First-principles data

* α-cristobalite SiO₂(101) surface with 4.9 single silanol groups per nm², band of the Si-O stretch of OH bonded to Si (mixed with the bend of OH bonded to Si; motion of the slab's own bonds; 4 modes per cell) at the reacting site before the step O-H* + HfCp(NMe2)3 → O-Hf(C5H5)(NMe2)2* + HNMe2, lateral cell size 1.6 nm²: r2SCAN+rVV10 (remark: such values missed their lab check in r2SCAN+rVV10) harmonic wavenumber (intensity-weighted mean) 912 cm-1, harmonic wavenumber with D in place of H 907 cm-1